Relaxed structures from a DFT study of Rh on Ga's site in GaP (F-43m)

They can include metastable forms and reference structures, such as a clean host or a free molecule. Learned potentials proposed many of the starting structures, and made any amorphous part.

A periodic cell (Ga107P108Rh, charge +2), relaxed in HSE06:
216
Lattice="0 0 16.3558 0 16.3559 0 -16.3559 0 0" pbc="T T T"
Ga -5.464 0.011 0.011
Ga -0.043 0.01 0.009
Ga -8.179 2.727 0.001
Ga -2.737 2.738 0.011
Ga -10.903 5.451 0.001
Ga -5.453 5.453 0.001
Ga 0.001 5.452 0.003
Ga -13.62 8.168 0.009
Ga -8.177 8.176 0.001
Ga -16.319 10.9 0.004
Ga -10.894 10.894 0.009
Ga -13.626 13.592 0.003
Ga -8.178 13.629 0.003
Ga -2.737 13.673 0.009
P -14.988 1.35 1.35
P -1.366 9.556 1.348
P -12.282 14.996 1.348
P -9.543 1.361 1.362
P -4.09 1.364 1.365
P -12.268 4.087 1.362
P -6.815 4.089 1.363
P -1.362 4.09 1.363
P -14.993 6.815 1.363
P -9.54 6.814 1.363
P -4.087 6.817 1.362
P -12.265 9.539 1.364
P -6.813 9.542 1.362
P -14.994 12.268 1.373
P -9.541 12.267 1.363
P -4.076 12.261 1.35
P -6.816 14.991 1.363
P -1.362 14.992 1.376
Ga -8.18 0.001 2.729
Ga -2.736 0.01 2.738
Ga -10.903 2.726 2.726
Ga -5.455 2.729 2.731
Ga -0.008 2.721 2.722
Ga -13.629 5.451 2.727
Ga -8.178 5.452 2.727
Ga -2.727 5.454 2.729
Ga -16.349 8.183 2.721
Ga -10.9 8.174 2.729
Ga -5.452 8.177 2.726
Ga -13.62 10.894 2.735
Ga -8.177 10.903 2.727
Ga -2.722 10.906 2.73
Ga -10.909 13.623 2.721
Ga -5.448 13.638 2.722
Ga 0.001 13.629 2.742
Ga -13.632 16.352 2.73
P -12.268 1.361 4.086
P -6.815 1.361 4.091
P -1.362 1.363 4.091
P -14.993 4.084 4.084
P -9.541 4.088 4.089
P -4.087 4.089 4.091
P -12.267 6.814 4.09
P -6.814 6.815 4.089
P -1.36 6.819 4.084
P -14.993 9.541 4.089
P -9.54 9.541 4.09
P -4.087 9.542 4.086
P -12.267 12.267 4.089
P -6.81 12.266 4.084
P -1.363 12.266 4.092
P -14.992 14.993 4.092
P -9.546 14.99 4.084
P -4.089 14.992 4.091
Ga -10.901 0.001 5.45
Ga -5.453 0 5.456
Ga 0.001 0.001 5.452
Ga -13.629 2.727 5.451
Ga -8.177 2.727 5.452
Ga -2.726 2.727 5.456
Ga -10.902 5.452 5.452
Ga -5.453 5.451 5.452
Ga -0.003 5.45 5.453
Ga -13.629 8.177 5.452
Ga -8.178 8.176 5.452
Ga -2.727 8.175 5.45
Ga -10.903 10.903 5.452
Ga -5.453 10.903 5.451
Ga 0.001 10.901 5.451
Ga -13.627 13.629 5.451
Ga -8.176 13.632 5.453
Ga -2.727 13.629 5.452
P -14.993 1.363 6.814
P -9.539 1.361 6.815
P -4.086 1.36 6.82
P -12.267 4.089 6.814
P -6.813 4.087 6.816
P -1.36 4.081 6.822
P -14.993 6.819 6.819
P -9.541 6.815 6.816
P -4.087 6.813 6.815
P -12.268 9.542 6.817
P -6.815 9.54 6.814
P -1.362 9.54 6.813
P -14.992 12.266 6.811
P -9.545 12.266 6.819
P -4.089 12.267 6.814
P -12.266 14.991 6.813
P -6.807 14.99 6.822
P -1.363 14.993 6.812
Ga -13.618 0.011 8.165
Ga -8.174 0 8.177
Ga -16.349 2.717 8.186
Ga -10.899 2.729 8.174
Ga -5.451 2.725 8.178
Ga -2.726 5.448 8.177
Ga -13.629 5.453 8.177
Ga -8.177 5.451 8.177
Ga -10.903 8.177 8.177
Ga -5.455 8.173 8.174
Ga -0.008 8.181 8.182
Ga -13.632 10.906 8.173
Ga -8.179 10.903 8.177
Ga -2.737 10.892 8.165
Ga -10.907 13.638 8.182
Ga -5.443 13.623 8.186
Ga 0.001 13.629 8.16
Ga -2.721 16.351 8.178
P -12.265 1.364 9.539
P -6.81 1.36 9.544
P -14.993 4.09 9.541
P -9.539 4.089 9.542
P -4.086 4.084 9.544
P -12.268 6.817 9.543
P -6.815 6.813 9.542
P -1.362 6.813 9.541
P -9.543 9.542 9.543
P -4.09 9.539 9.539
P -6.816 12.267 9.541
P -1.362 12.266 9.527
P -14.992 14.992 9.527
P -9.539 14.992 9.541
P -1.364 1.342 9.561
P -14.988 9.554 9.554
P -12.279 12.262 9.554
P -4.068 14.993 9.561
Ga -16.311 0.001 10.903
Ga -10.891 0.01 10.893
Ga -13.618 2.739 10.892
Ga -8.174 2.727 10.903
Ga -2.721 2.726 10.908
Ga -5.453 5.448 10.903
Ga -10.901 5.454 10.903
Ga 0.001 5.451 10.903
Ga -13.632 8.174 10.907
Ga -8.18 8.175 10.903
Ga -2.736 8.166 10.893
Ga -10.9 10.906 10.907
Ga -5.464 10.892 10.892
Ga -0.043 10.895 10.893
Ga -8.177 13.629 10.902
Ga -2.726 13.585 10.903
Ga -13.621 13.673 10.893
Ga -5.452 16.351 10.908
P -4.068 1.342 12.266
P -14.992 1.376 12.267
P -9.539 1.363 12.268
P -12.266 4.09 12.268
P -6.807 4.081 12.269
P -1.363 4.092 12.266
P -14.992 6.811 12.267
P -9.546 6.82 12.27
P -4.089 6.813 12.268
P -6.816 9.54 12.268
P -1.362 9.528 12.268
P -12.282 9.556 12.264
P -15.047 12.322 12.309
P -9.537 12.266 12.266
P -4.102 12.266 12.267
P -1.289 14.919 12.34
P -12.254 14.992 12.267
P -6.818 14.993 12.266
Ga -13.621 0.011 13.586
Ga -8.177 0.001 13.63
Ga -10.907 2.722 13.621
Ga -5.444 2.717 13.636
Ga 0.001 2.743 13.63
Ga -13.627 5.452 13.63
Ga -8.176 5.45 13.627
Ga -2.727 5.451 13.63
Ga -10.909 8.183 13.636
Ga -5.448 8.181 13.621
Ga 0.001 8.162 13.63
Ga -8.178 10.901 13.63
Ga -2.737 10.894 13.587
Rh -16.342 13.615 13.644
Ga -10.887 13.629 13.63
Ga -5.469 13.629 13.63
Ga -2.726 0 13.674
Ga -13.626 10.9 13.667
P -1.322 12.32 14.939
P -15.047 14.95 14.937
P -12.279 1.35 14.998
P -6.816 1.363 14.992
P -1.362 1.376 14.994
P -14.992 4.093 14.993
P -9.545 4.084 14.993
P -4.089 4.09 14.992
P -12.267 6.815 14.992
P -6.81 6.819 14.993
P -1.363 6.811 14.994
P -14.994 9.531 14.991
P -9.541 9.541 14.992
P -4.076 9.553 14.998
P -12.257 12.268 14.991
P -6.819 12.266 14.994
P -9.537 14.993 14.994
P -4.102 14.992 14.994
Ga -13.632 2.731 16.353
Ga -2.722 8.174 16.353
Ga -5.457 10.906 16.353
Ga -10.9 16.352 16.353

A periodic cell (Ga107P108Rh, charge +1, net moment 1 μB), relaxed in HSE06:
216
Lattice="0 0 16.3558 0 16.3559 0 -16.3559 0 0" pbc="T T T"
Ga -5.453 0.004 0.001
Ga -8.178 2.724 -0.001
Ga -2.728 2.727 0.001
Ga -10.901 5.446 0.002
Ga -16.354 5.45 0.001
Ga -5.449 5.453 -0.001
Ga -13.617 8.163 0.013
Ga -8.171 8.176 0.002
Ga -16.318 10.893 0.012
Ga -10.888 10.892 0.013
Ga -13.616 13.593 0.013
Ga -8.175 13.629 0.001
P -14.994 1.336 1.338
P -4.061 12.269 1.338
P -9.544 1.36 1.359
P -4.088 1.363 1.361
P -12.269 4.082 1.361
P -6.815 4.09 1.36
P -1.362 4.087 1.36
P -14.991 6.809 1.367
P -9.538 6.813 1.363
P -4.085 6.819 1.359
P -12.26 9.535 1.369
P -6.807 9.544 1.361
P -1.359 9.547 1.358
P -14.982 12.257 1.382
P -9.534 12.266 1.367
P -12.271 14.99 1.359
P -6.812 14.993 1.36
P -1.358 14.989 1.371
Ga -8.179 -0.001 2.724
Ga -2.73 0.005 2.73
Ga -10.904 2.723 2.726
Ga -5.453 2.728 2.724
Ga -0.004 2.713 2.714
Ga -13.628 5.446 2.729
Ga -8.176 5.451 2.726
Ga -2.724 5.454 2.724
Ga -16.348 8.179 2.725
Ga -10.898 8.173 2.732
Ga -5.448 8.179 2.726
Ga -13.617 10.892 2.742
Ga -8.171 10.903 2.729
Ga -2.718 10.907 2.725
Ga -16.35 13.625 2.735
Ga -10.904 13.623 2.726
Ga -5.438 13.635 2.714
Ga -13.632 16.349 2.725
P -12.27 1.36 4.085
P -6.817 1.364 4.085
P -1.362 1.362 4.088
P -14.995 4.08 4.083
P -9.542 4.089 4.087
P -4.089 4.092 4.085
P -12.267 6.813 4.092
P -6.814 6.817 4.087
P -1.361 6.82 4.085
P -14.991 9.538 4.095
P -9.538 9.542 4.092
P -4.085 9.545 4.085
P -12.263 12.266 4.095
P -6.805 12.27 4.083
P -1.361 12.267 4.092
P -14.992 14.992 4.092
P -9.544 14.992 4.085
P -4.087 14.993 4.088
Ga -5.456 0.002 5.448
Ga -2.727 2.731 5.448
Ga 0 5.455 5.449
Ga -8.18 13.631 5.449
Ga -10.906 -0.001 5.45
Ga 0 0.001 5.452
Ga -13.631 2.724 5.452
Ga -8.179 2.727 5.45
Ga -10.903 5.451 5.453
Ga -5.452 5.454 5.45
Ga -13.628 8.176 5.459
Ga -8.176 8.178 5.453
Ga -2.724 8.18 5.45
Ga -16.354 10.903 5.454
Ga -10.901 10.903 5.459
Ga -5.449 10.906 5.452
Ga -13.628 13.629 5.454
Ga -2.726 13.631 5.452
P -14.995 1.363 6.816
P -9.545 1.364 6.812
P -4.093 1.368 6.808
P -12.27 4.09 6.815
P -6.817 4.092 6.812
P -1.364 4.094 6.811
P -14.995 6.822 6.825
P -9.542 6.817 6.816
P -4.089 6.82 6.812
P -12.269 9.544 6.823
P -6.815 9.545 6.815
P -1.362 9.544 6.818
P -14.994 12.269 6.816
P -9.547 12.27 6.825
P -4.088 12.27 6.816
P -12.269 14.993 6.818
P -6.819 14.995 6.811
P -1.365 14.996 6.814
Ga -13.629 0.004 8.177
Ga -8.182 0.002 8.174
Ga -2.731 0.006 8.169
Ga -10.905 2.728 8.176
Ga -5.455 2.73 8.175
Ga 0 2.733 8.172
Ga -13.631 5.453 8.181
Ga -8.179 5.454 8.177
Ga -2.727 5.457 8.174
Ga -10.904 8.179 8.181
Ga -5.453 8.18 8.176
Ga -0.004 8.191 8.192
Ga -13.634 10.909 8.183
Ga -8.178 10.906 8.181
Ga -2.729 10.904 8.177
Ga -10.916 13.635 8.191
Ga -5.458 13.631 8.172
Ga -0.002 13.633 8.172
P -12.268 1.363 9.542
P -6.821 1.368 9.537
P -1.375 1.374 9.531
P -14.995 4.088 9.542
P -9.545 4.092 9.54
P -4.093 4.096 9.537
P -12.271 6.82 9.545
P -6.817 6.82 9.54
P -1.362 6.817 9.543
P -9.545 9.545 9.545
P -4.088 9.543 9.542
P -6.814 12.27 9.542
P -1.366 12.277 9.542
P -15.002 14.996 9.542
P -9.542 14.993 9.543
P -4.1 15.005 9.53
P -14.994 9.567 9.569
P -12.292 12.269 9.569
Ga -10.9 0.005 10.899
Ga -5.461 0.006 10.899
Ga -0.001 0.021 10.884
Ga -13.629 2.727 10.901
Ga -8.182 2.731 10.903
Ga -2.731 2.736 10.899
Ga -10.906 5.454 10.906
Ga -5.456 5.457 10.903
Ga 0 5.452 10.904
Ga -13.632 8.18 10.911
Ga -8.179 8.18 10.906
Ga -2.73 8.175 10.899
Ga -10.905 10.907 10.911
Ga -5.453 10.904 10.901
Ga -0.028 10.928 10.929
Ga -8.177 13.631 10.904
Ga -2.747 13.631 10.883
Ga -13.653 13.659 10.929
P -15.002 1.362 12.264
P -9.542 1.362 12.268
P -4.099 1.374 12.255
P -12.27 4.087 12.268
P -6.819 4.094 12.266
P -1.365 4.091 12.265
P -14.992 6.813 12.268
P -9.545 6.82 12.269
P -4.087 6.817 12.268
P -12.272 9.547 12.271
P -6.812 9.544 12.268
P -1.359 9.534 12.271
P -9.538 12.267 12.268
P -4.088 12.277 12.264
P -12.258 14.989 12.271
P -6.816 14.996 12.265
P -1.373 15.002 12.256
P -15.035 12.311 12.382
Ga -8.177 0.001 13.63
Ga -2.746 0.021 13.629
Ga -10.916 2.713 13.625
Ga -5.458 2.733 13.63
Ga -0.002 2.732 13.628
Ga -13.628 5.45 13.632
Ga -8.18 5.455 13.629
Ga -2.726 5.452 13.63
Ga -16.35 8.169 13.635
Ga -10.904 8.179 13.637
Ga -5.438 8.191 13.625
Ga -8.175 10.903 13.632
Ga -2.701 10.928 13.602
Ga -10.894 13.625 13.635
Ga -5.458 13.633 13.628
Rh -0.036 13.668 13.594
Ga -13.652 16.332 13.602
Ga -13.617 10.893 13.667
P -12.292 1.336 14.992
P -6.814 1.363 14.991
P -1.365 1.362 14.983
P -14.994 4.088 14.992
P -9.547 4.08 14.991
P -4.088 4.088 14.991
P -12.263 6.809 14.995
P -6.805 6.822 14.991
P -1.361 6.813 14.994
P -14.982 9.523 15.003
P -9.534 9.538 14.995
P -4.061 9.567 14.992
P -12.247 12.257 15.003
P -6.813 12.269 14.992
P -1.248 12.31 14.95
P -15.033 14.878 14.951
P -9.538 14.992 14.994
P -4.088 14.996 14.983
Ga -2.701 13.659 16.333
Ga -0.028 16.331 16.333
Ga -13.634 2.722 16.351
Ga -2.718 8.18 16.353
Ga -5.447 10.909 16.351
Ga -10.905 16.349 16.354

A periodic cell (Ga107P108Rh, charge -1, net moment 1 μB), relaxed in HSE06:
216
Lattice="0 0 16.3558 0 16.3559 0 -16.3559 0 0" pbc="T T T"
Ga -10.893 0.004 0.007
Ga -10.892 10.893 0
Ga -8.175 13.627 0.001
Ga -13.529 13.616 0.1
P -1.359 4.073 1.345
P -14.995 6.821 1.35
P -4.076 6.822 1.35
P -1.348 9.576 1.336
P -14.991 1.341 1.353
P -9.532 1.374 1.364
P -4.084 1.357 1.358
P -12.271 4.088 1.358
P -6.806 4.095 1.358
P -9.54 6.812 1.361
P -12.265 9.538 1.364
P -6.809 9.536 1.358
P -14.973 12.264 1.385
P -9.533 12.261 1.368
P -4.091 12.267 1.365
P -12.203 15.009 1.427
P -6.814 14.994 1.363
P -1.366 14.983 1.374
Ga -13.623 0.004 2.737
Ga -8.174 0.003 2.725
Ga -16.35 2.716 2.714
Ga -10.905 2.73 2.725
Ga -5.444 2.727 2.717
Ga -2.717 5.447 2.708
Ga -13.634 5.457 2.718
Ga -8.175 5.451 2.723
Ga -10.905 8.175 2.725
Ga -5.445 8.173 2.719
Ga -0.003 8.194 2.704
Ga -13.629 10.893 2.738
Ga -8.171 10.897 2.724
Ga -2.722 10.903 2.718
Ga -16.349 13.627 2.729
Ga -5.45 13.63 2.725
Ga -2.719 16.353 2.725
Ga -10.87 13.622 2.759
P -12.265 1.374 4.098
P -6.811 1.369 4.085
P -1.362 1.368 4.088
P -14.995 4.091 4.084
P -9.54 4.092 4.089
P -4.085 4.095 4.08
P -12.269 6.812 4.089
P -6.812 6.815 4.086
P -1.358 6.816 4.072
P -14.993 9.529 4.095
P -9.54 9.538 4.089
P -4.084 9.536 4.083
P -12.261 12.261 4.097
P -6.814 12.264 4.088
P -1.362 12.263 4.091
P -14.99 14.995 4.094
P -9.525 15 4.104
P -4.089 14.994 4.089
Ga -5.452 0.003 5.447
Ga -2.723 2.735 5.447
Ga -5.449 5.452 5.449
Ga -2.722 8.17 5.444
Ga -5.449 10.898 5.446
Ga -2.726 13.627 5.45
Ga -10.905 0.002 5.456
Ga 0 0.003 5.452
Ga -13.633 2.734 5.456
Ga -8.178 2.727 5.452
Ga -10.906 5.451 5.455
Ga 0 5.458 5.451
Ga -13.633 8.168 5.46
Ga -8.178 8.176 5.452
Ga -10.905 10.897 5.459
Ga 0 10.899 5.452
Ga -13.629 13.627 5.455
Ga -8.178 13.626 5.451
P -14.994 1.368 6.816
P -9.545 1.369 6.818
P -4.091 1.374 6.805
P -12.271 4.095 6.823
P -6.816 4.092 6.814
P -1.361 4.094 6.818
P -14.998 6.816 6.832
P -9.543 6.815 6.817
P -4.087 6.813 6.814
P -12.271 9.535 6.82
P -6.815 9.538 6.815
P -1.363 9.53 6.81
P -14.994 12.263 6.814
P -9.541 12.264 6.816
P -4.094 12.262 6.808
P -12.267 14.994 6.816
P -6.832 15 6.798
P -1.366 14.995 6.81
Ga -5.487 13.624 8.143
Ga -8.183 0.003 8.178
Ga -2.734 0.005 8.166
Ga -10.912 2.726 8.186
Ga -5.451 2.731 8.178
Ga -0.007 2.72 8.187
Ga -13.638 5.447 8.197
Ga -8.181 5.452 8.18
Ga -2.721 5.458 8.185
Ga -16.353 8.195 8.201
Ga -10.911 8.173 8.185
Ga -5.45 8.176 8.179
Ga -13.633 10.903 8.185
Ga -8.184 10.898 8.18
Ga -2.724 10.896 8.169
Ga -10.905 13.629 8.179
Ga -0.006 13.628 8.176
Ga -13.638 16.352 8.18
P -1.366 1.348 9.544
P -12.271 1.357 9.545
P -6.825 1.374 9.538
P -9.55 4.095 9.545
P -4.085 4.09 9.544
P -6.815 6.813 9.542
P -9.546 9.536 9.545
P -4.089 9.539 9.54
P -12.265 12.266 9.538
P -6.822 12.262 9.536
P -1.381 12.268 9.523
P -14.991 14.984 9.533
P -9.541 14.994 9.541
P -4.156 15.01 9.474
P -14.997 4.073 9.559
P -12.28 6.821 9.554
P -1.361 6.822 9.554
P -15.007 9.579 9.57
Ga -2.825 13.626 10.804
Ga -5.463 0.005 10.896
Ga -13.654 2.682 10.928
Ga -8.182 2.735 10.907
Ga -2.726 2.714 10.904
Ga -10.922 5.447 10.912
Ga 0 5.449 10.916
Ga -5.444 5.458 10.908
Ga -13.639 8.201 10.914
Ga -8.186 8.169 10.907
Ga -2.71 8.205 10.919
Ga -10.911 10.903 10.907
Ga -5.461 10.896 10.905
Ga -13.639 13.617 10.913
Ga -8.18 13.627 10.903
Ga -0.045 16.279 10.915
Ga -10.905 16.352 10.911
Ga -16.337 11.003 10.957
P -4.107 12.268 12.248
P -1.458 14.864 12.173
P -15.009 1.289 12.282
P -4.087 1.349 12.263
P -9.542 1.367 12.268
P -12.285 4.073 12.271
P -6.812 4.094 12.268
P -1.357 4.071 12.273
P -14.999 6.826 12.273
P -9.557 6.816 12.271
P -4.075 6.822 12.269
P -6.819 9.53 12.267
P -12.293 9.575 12.281
P -1.355 9.588 12.274
P -9.539 12.263 12.268
P -15.061 12.434 12.346
P -12.257 14.982 12.263
P -6.82 14.995 12.264
Ga -8.177 0.003 13.63
Ga -10.917 2.715 13.636
Ga -5.443 2.721 13.622
Ga 0 2.681 13.63
Ga -13.642 5.449 13.63
Ga -2.713 5.449 13.629
Ga -8.179 5.458 13.629
Ga -10.925 8.193 13.626
Ga -5.428 8.196 13.632
Ga 0.001 8.214 13.631
Ga -8.178 10.899 13.63
Ga -13.676 10.997 13.611
Ga -2.671 11.004 13.647
Ga -10.901 13.627 13.636
Ga -5.454 13.628 13.624
Rh -0.003 13.868 13.627
Ga -2.715 16.28 13.584
Ga -13.65 16.268 13.67
P -1.283 12.436 14.925
P -12.277 1.34 14.994
P -1.348 1.289 14.976
P -6.814 1.368 14.991
P -14.999 4.071 14.986
P -9.546 4.091 14.991
P -4.071 4.074 14.989
P -12.28 6.821 14.991
P -6.797 6.816 14.988
P -1.356 6.826 14.986
P -9.535 9.529 14.993
P -14.998 9.587 14.987
P -4.058 9.58 14.978
P -12.245 12.263 15.012
P -6.816 12.263 14.991
P -9.535 14.995 14.996
P -4.097 14.984 14.995
P -14.909 14.833 15.079
Ga -2.701 2.682 16.331
Ga -5.433 5.447 16.347
Ga 0.001 5.449 16.344
Ga -13.645 8.203 16.341
Ga -2.715 8.201 16.346
Ga -0.017 10.998 16.309
Ga -2.717 13.618 16.347
Ga -16.315 16.27 16.337
Ga -5.45 16.352 16.348
Ga -13.632 2.713 16.354
Ga -8.174 2.734 16.352
Ga -10.912 5.457 16.351
Ga -8.169 8.169 16.352
Ga -5.444 10.904 16.352

A periodic cell (Ga107P108Rh, net moment 2 μB), relaxed in HSE06:
216
Lattice="0 0 16.3558 0 16.3559 0 -16.3559 0 0" pbc="T T T"
Ga -0.004 0.02 0.02
Ga -13.631 2.727 0.003
Ga -8.177 2.725 0
Ga -2.728 2.728 -0.001
Ga -10.899 5.451 0.001
Ga 0 5.451 0
Ga -13.624 8.17 0.004
Ga -13.634 13.632 0.011
Ga -10.907 16.352 0.002
P -1.354 9.557 1.346
P -4.055 12.278 1.332
P -14.988 1.375 1.377
P -9.542 1.362 1.362
P -4.09 1.364 1.363
P -12.264 4.089 1.364
P -6.814 4.092 1.36
P -1.364 4.09 1.363
P -14.991 6.812 1.364
P -9.535 6.818 1.361
P -4.085 6.824 1.356
P -12.265 9.539 1.365
P -6.804 9.549 1.355
P -14.984 12.265 1.376
P -9.541 12.267 1.361
P -12.264 14.994 1.37
P -6.813 14.993 1.359
P -1.358 15.003 1.374
Ga -13.628 0.001 2.731
Ga -8.177 -0.001 2.725
Ga -2.73 0.004 2.732
Ga -10.903 2.724 2.728
Ga -5.453 2.728 2.725
Ga -0.003 2.732 2.733
Ga -13.628 5.45 2.728
Ga -8.176 5.453 2.725
Ga -2.725 5.457 2.722
Ga -16.351 8.186 2.718
Ga -10.9 8.178 2.726
Ga -5.449 8.182 2.721
Ga -13.624 10.899 2.734
Ga -8.173 10.906 2.72
Ga -2.718 10.911 2.717
Ga -16.353 13.631 2.73
Ga -10.901 13.628 2.729
Ga -5.436 13.634 2.709
P -12.266 1.362 4.094
P -6.817 1.364 4.088
P -1.364 1.365 4.092
P -14.991 4.09 4.094
P -9.54 4.089 4.089
P -4.089 4.093 4.086
P -12.264 6.815 4.089
P -6.812 6.818 4.085
P -1.361 6.822 4.082
P -14.991 9.539 4.092
P -9.535 9.543 4.086
P -4.085 9.547 4.08
P -12.263 12.266 4.093
P -6.806 12.27 4.078
P -1.362 12.268 4.09
P -14.991 14.994 4.093
P -9.54 14.992 4.091
P -4.091 14.993 4.09
Ga -0.002 5.454 5.449
Ga -2.725 8.181 5.446
Ga -5.45 10.906 5.446
Ga -5.457 0 5.452
Ga -0.001 -0.001 5.454
Ga -13.631 2.723 5.457
Ga -8.18 2.725 5.453
Ga -2.729 2.729 5.452
Ga -10.904 5.45 5.453
Ga -5.452 5.454 5.45
Ga -13.628 8.175 5.453
Ga -8.176 8.178 5.45
Ga -10.899 10.903 5.453
Ga 0 10.903 5.452
Ga -13.629 13.628 5.454
Ga -8.176 13.63 5.45
Ga -2.727 13.63 5.452
Ga -10.904 16.353 5.456
P -14.995 1.359 6.82
P -9.543 1.362 6.817
P -4.093 1.365 6.813
P -12.267 4.086 6.817
P -6.816 4.09 6.814
P -1.364 4.09 6.814
P -14.991 6.81 6.814
P -9.54 6.815 6.814
P -4.089 6.818 6.811
P -12.264 9.54 6.815
P -6.814 9.543 6.811
P -1.364 9.54 6.813
P -14.993 12.266 6.815
P -9.544 12.268 6.821
P -4.091 12.267 6.813
P -12.27 14.991 6.821
P -6.82 14.993 6.816
P -1.365 14.993 6.815
Ga -2.731 0.001 8.176
Ga -10.908 2.722 8.182
Ga -5.456 2.725 8.178
Ga -0.003 2.724 8.18
Ga -13.631 5.447 8.181
Ga -8.18 5.451 8.178
Ga -2.729 5.452 8.175
Ga -10.903 8.176 8.179
Ga -5.453 8.179 8.175
Ga -0.003 8.17 8.171
Ga -13.631 10.9 8.176
Ga -8.177 10.904 8.179
Ga -2.728 10.904 8.176
Ga -10.916 13.627 8.191
Ga -5.456 13.63 8.176
Ga -0.004 13.626 8.178
Ga -13.636 16.349 8.186
Ga -8.185 16.353 8.182
P -12.273 1.358 9.546
P -6.82 1.362 9.542
P -1.371 1.361 9.542
P -14.995 4.084 9.544
P -9.543 4.086 9.542
P -4.093 4.091 9.539
P -12.266 6.81 9.541
P -6.817 6.816 9.539
P -1.364 6.811 9.539
P -14.988 9.526 9.528
P -9.542 9.542 9.541
P -4.09 9.54 9.539
P -6.815 12.267 9.543
P -1.366 12.264 9.539
P -15.005 14.987 9.549
P -9.549 14.99 9.549
P -4.095 14.996 9.534
P -12.288 12.263 9.56
Ga -5.453 0.001 10.903
Ga -13.636 2.717 10.91
Ga -8.185 2.721 10.907
Ga -2.731 2.728 10.903
Ga -10.905 5.447 10.906
Ga -0.001 5.449 10.904
Ga -5.457 5.451 10.904
Ga -13.628 8.173 10.903
Ga -8.178 8.178 10.905
Ga -2.73 8.172 10.9
Ga -10.907 10.902 10.907
Ga -5.448 10.906 10.904
Ga -0.004 10.884 10.884
Ga -13.674 13.618 10.935
Ga -8.18 13.628 10.907
Ga -2.722 13.641 10.898
Ga -10.921 16.346 10.914
Ga -0.016 16.346 10.913
P -15.005 1.354 12.272
P -9.549 1.355 12.27
P -4.095 1.369 12.264
P -12.27 4.083 12.269
P -6.82 4.088 12.267
P -1.365 4.088 12.267
P -14.991 6.811 12.266
P -9.54 6.813 12.267
P -4.091 6.813 12.266
P -12.264 9.533 12.266
P -6.813 9.545 12.266
P -1.358 9.529 12.256
P -15.057 12.228 12.307
P -9.545 12.267 12.269
P -4.081 12.275 12.26
P -12.291 14.981 12.279
P -6.814 14.992 12.267
P -1.365 14.968 12.291
Ga -2.722 0.006 13.618
Ga -10.916 2.713 13.632
Ga -5.456 2.728 13.629
Ga -0.004 2.725 13.633
Ga -13.629 5.449 13.631
Ga -8.177 5.453 13.63
Ga -2.727 5.451 13.629
Ga -16.353 8.174 13.629
Ga -10.901 8.175 13.631
Ga -5.436 8.195 13.626
Ga -13.634 10.893 13.628
Ga -8.178 10.906 13.63
Ga -2.677 10.94 13.604
Ga -10.913 13.624 13.635
Ga -5.445 13.632 13.628
Rh -16.317 13.659 13.6
Ga -13.674 16.324 13.642
Ga -8.18 16.352 13.631
P -1.246 12.336 14.923
P -12.288 1.344 14.996
P -6.815 1.361 14.992
P -1.366 1.364 14.995
P -14.993 4.088 14.994
P -9.544 4.083 14.992
P -4.091 4.09 14.992
P -12.263 6.811 14.993
P -6.806 6.826 14.989
P -1.362 6.813 14.991
P -14.984 9.528 14.994
P -9.541 9.543 14.993
P -4.055 9.571 14.981
P -12.28 12.265 14.994
P -6.812 12.27 14.989
P -15.057 14.953 15.031
P -9.545 14.99 14.992
P -4.081 15 14.985
Ga -2.718 8.187 16.349
Ga -16.326 10.918 16.341
Ga -5.438 10.913 16.346
Ga -2.677 13.655 16.319
Ga -5.448 -0.001 16.353
Ga -5.45 5.457 16.353
Ga -8.173 8.184 16.353
Ga -10.909 10.906 16.354
Ga -8.178 13.629 16.353
